HfTi3Si4 (Pmn21) / DFT-LDA / computed band gap E$_{g}$: 0.00 eV